Simulation summary

We ran r2SCAN+rVV10 on 2H-WSe2 (P63/mmc) (+4.5% biaxial strain in the (0001) plane, other dimensions held) and found that its energy relative to the unstrained cell is 58.77 meV/atom and its mean in-plane stress, positive in tension is 9.285 GPa.

When ordered Ge$_{0.25}$Si$_{0.75}$ (P3m1, trigonal) ((0001) biaxial strain, ε = -1.2%) is calculated with GFN1-xTB (tight binding), the energy relative to the unstrained cell is 3.738 meV/atom and the mean in-plane stress, positive in tension is -2.239 GPa.

When Pd$_{2}$In$_{3}$ (P$\bar{3}$m1, trigonal) ((0001) biaxial strain, ε = -0.8%) is calculated with SCAN (remark: doubtful: the k-mesh, or the interpolation on it, may be too coarse), the energy relative to the unstrained cell is 1.819 meV/atom and the mean in-plane stress, positive in tension is -1.751 GPa.

We ran GGA-PBEsol on Cu2CdGeSe3Te (Cm) (+0.5% uniaxial strain along [010]) and found that its energy relative to the unstrained cell is 0.116 meV/atom and its uniaxial stress, positive in tension is 0.295 GPa.